r2SCAN predicts that BaIrP [P213] has a plasma energy ħω_p of 2.41 eV, an rms electron group velocity at E_F of 4.30 ×10⁵ m/s and a product of resistivity and mean free path of 37.8 ×10⁻¹⁶ Ω m².

r2SCAN predicts that Y3FeIn3Ge2 [P-62m] has a plasma energy ħω_p of 1.11 eV, an rms electron group velocity at E_F of 1.83 ×10⁵ m/s, a product of resistivity and mean free path of 84.4 ×10⁻¹⁶ Ω m², a lowest free-carrier plasma energy of 0.97 eV, an ω_p,max of 1.36 eV and a product of bulk resistivity and mean free path (ρ_0λ) along the optimal axis of 58.2 ×10⁻¹⁶ Ω m².

r2SCAN predicts that La4Y11S22 [C2/m] has a plasma energy ħω_p of 1.08 eV, an rms electron group velocity at E_F of 3.91 ×10⁵ m/s, a product of resistivity and mean free path of 175 ×10⁻¹⁶ Ω m², a lowest free-carrier plasma energy of 0.35 eV, an ω_p,max of 1.71 eV and a product of bulk resistivity and mean free path (ρ_0λ) along the optimal axis of 73.5 ×10⁻¹⁶ Ω m².

r2SCAN gives YNiZn4 [Pmma] a plasma energy ħω_p of 4.14 eV, an rms electron group velocity at E_F of 4.85 ×10⁵ m/s, a product of resistivity and mean free path of 15.1 ×10⁻¹⁶ Ω m², a lowest free-carrier plasma energy of 2.74 eV, an ω_p,max of 5.51 eV and a product of bulk resistivity and mean free path (ρ_0λ) along the optimal axis of 9.09 ×10⁻¹⁶ Ω m².

r2SCAN predicts that V2Te3 [R-3c] has a plasma energy ħω_p of 1.37 eV, an rms electron group velocity at E_F of 1.53 ×10⁵ m/s, a product of resistivity and mean free path of 49.2 ×10⁻¹⁶ Ω m², a lowest free-carrier plasma energy of 1.34 eV, an ω_p,max of 1.42 eV and a product of bulk resistivity and mean free path (ρ_0λ) along the optimal axis of 48.4 ×10⁻¹⁶ Ω m².

r2SCAN predicts that HfZrNi2 [Amm2] has a plasma energy ħω_p of 3.72 eV, an rms electron group velocity at E_F of 4.20 ×10⁵ m/s, a product of resistivity and mean free path of 15.7 ×10⁻¹⁶ Ω m², a lowest free-carrier plasma energy of 3.38 eV, an ω_p,max of 4.19 eV and a product of bulk resistivity and mean free path (ρ_0λ) along the optimal axis of 12.3 ×10⁻¹⁶ Ω m².

r2SCAN gives NiIr3Zn4 [I4/mmm] a plasma energy ħω_p of 6.16 eV, an rms electron group velocity at E_F of 6.36 ×10⁵ m/s, a product of resistivity and mean free path of 9.22 ×10⁻¹⁶ Ω m², a lowest free-carrier plasma energy of 5.51 eV, an ω_p,max of 6.46 eV and a product of bulk resistivity and mean free path (ρ_0λ) along the optimal axis of 8.38 ×10⁻¹⁶ Ω m².

r2SCAN predicts that Nb4NiRh4 [I4/mmm] has a plasma energy ħω_p of 3.29 eV, an rms electron group velocity at E_F of 2.50 ×10⁵ m/s, a product of resistivity and mean free path of 12.7 ×10⁻¹⁶ Ω m², a lowest free-carrier plasma energy of 3.16 eV, an ω_p,max of 3.55 eV and a product of bulk resistivity and mean free path (ρ_0λ) along the optimal axis of 11.3 ×10⁻¹⁶ Ω m².

r2SCAN gives WRhIr2 [Ama2] a plasma energy ħω_p of 4.55 eV, an rms electron group velocity at E_F of 4.41 ×10⁵ m/s, a product of resistivity and mean free path of 11.4 ×10⁻¹⁶ Ω m², a lowest free-carrier plasma energy of 4.39 eV, an ω_p,max of 4.70 eV and a product of bulk resistivity and mean free path (ρ_0λ) along the optimal axis of 10.9 ×10⁻¹⁶ Ω m².

r2SCAN predicts that La4ZrN5 [I4] has a plasma energy ħω_p of 2.77 eV, an rms electron group velocity at E_F of 4.95 ×10⁵ m/s, a product of resistivity and mean free path of 32.7 ×10⁻¹⁶ Ω m², a lowest free-carrier plasma energy of 2.56 eV, an ω_p,max of 3.16 eV and a product of bulk resistivity and mean free path (ρ_0λ) along the optimal axis of 24.4 ×10⁻¹⁶ Ω m².

r2SCAN gives BaEu [P4/nmm] a plasma energy ħω_p of 1.57 eV, an rms electron group velocity at E_F of 2.54 ×10⁵ m/s, a product of resistivity and mean free path of 58.1 ×10⁻¹⁶ Ω m², a lowest free-carrier plasma energy of 0.54 eV, an ω_p,max of 1.88 eV and a product of bulk resistivity and mean free path (ρ_0λ) along the optimal axis of 40.4 ×10⁻¹⁶ Ω m².

r2SCAN gives Pt6In5B2 [P-62m] a plasma energy ħω_p of 4.28 eV, an rms electron group velocity at E_F of 7.43 ×10⁵ m/s, a product of resistivity and mean free path of 21.6 ×10⁻¹⁶ Ω m², a lowest free-carrier plasma energy of 4.06 eV, an ω_p,max of 4.39 eV and a product of bulk resistivity and mean free path (ρ_0λ) along the optimal axis of 20.5 ×10⁻¹⁶ Ω m².

r2SCAN gives C36 ThMg2 [P63/mmc] a plasma energy ħω_p of 2.39 eV, an rms electron group velocity at E_F of 2.67 ×10⁵ m/s, a product of resistivity and mean free path of 25.6 ×10⁻¹⁶ Ω m², a lowest free-carrier plasma energy of 2.26 eV, an ω_p,max of 2.63 eV and a product of bulk resistivity and mean free path (ρ_0λ) along the optimal axis of 21.5 ×10⁻¹⁶ Ω m².

r2SCAN gives Pd8Bi3Te [Cm] a plasma energy ħω_p of 3.26 eV, an rms electron group velocity at E_F of 4.09 ×10⁵ m/s, a product of resistivity and mean free path of 20.2 ×10⁻¹⁶ Ω m², a lowest free-carrier plasma energy of 2.51 eV, an ω_p,max of 3.65 eV and a product of bulk resistivity and mean free path (ρ_0λ) along the optimal axis of 16.3 ×10⁻¹⁶ Ω m².

r2SCAN predicts that Pr3Ni4Ge4 [Immm] has a plasma energy ħω_p of 3.60 eV, an rms electron group velocity at E_F of 3.56 ×10⁵ m/s, a product of resistivity and mean free path of 14.8 ×10⁻¹⁶ Ω m², a lowest free-carrier plasma energy of 2.76 eV, an ω_p,max of 4.15 eV and a product of bulk resistivity and mean free path (ρ_0λ) along the optimal axis of 11.5 ×10⁻¹⁶ Ω m².

r2SCAN gives Y2Au2In [P4/mbm] a plasma energy ħω_p of 3.94 eV, an rms electron group velocity at E_F of 4.68 ×10⁵ m/s, a product of resistivity and mean free path of 16.5 ×10⁻¹⁶ Ω m², a lowest free-carrier plasma energy of 2.96 eV, an ω_p,max of 5.41 eV and a product of bulk resistivity and mean free path (ρ_0λ) along the optimal axis of 9.31 ×10⁻¹⁶ Ω m².